| Crystal | Space group | Method | Conduction-band effective mass [m_e] |
|---|---|---|---|
| Cs1 In2 O2 Rb1 | Cm | DFT-HSE06 | 0.46 |
| MgPbHg2S4 | Cm | mTASK | 0.21 |
| Se2 Sn1 Te2 Zn3 | Amm2 | vdW-DF3-opt1 | 0.33 |
| Ca2 Pt1 Se1 | R3̄m | DFT-r2SCAN | 0.21 |
| Br2 I2 La3 O4 Y1 | I4mm | HSE06+D3(BJ) | 0.54 |
| Br6 In1 Li2 Rb1 | R3̄ | HLE16 | 1.87 |
| RbHgScF6 | P312 | HISS+SOC | 0.86 |
| K3In2Br5 | I4/mmm | DFT (LDA) | 0.28 |
| Br6 Cd1 Cs1 In1 | P312 | DFT-r2SCAN | 0.67 |
| Na2TaBiO6 | R3 | DFT-PBEsol | 0.49 |
| Ge3 O14 Si1 Y4 | Pm | SOGGA11 | 0.71 |
| K1 Rb1 Sb2 Zn2 | P3̄m1 | vdW-DF3-opt2 | 0.04 |